Computed values

SnPt3S3Se3Te2 in Pm / GGA-PBE (remark: doubtful: it includes the strain energy of another functional's geometry) / mixing enthalpy with respect to Pm Pt4S3Se3Te2 and Pm Sn4S3Se3Te2: -2.468 meV per atom
1T-TiSe2, neutral Ti-site vacancy, 27-atom host supercell, Ti-rich regime / r2SCAN+D3(BJ)-ATM / defect formation energy: 6.37 eV
RuRhAl2 in P4/mmm, neutral Rh on the Ru site, 32-atom host supercell / GGA-PBEsol (remark: doubtful) / D(E) averaged from about 0.4 eV below to about 0.4 eV above EF: 0.342 states/eV per atom
WN in P6_3mc, (10-10) face, 10.1 Å thin film / DFT-LDA (remark: doubtful: it includes the strain energy of another functional's geometry) / surface energy σ: 1.83 J/m²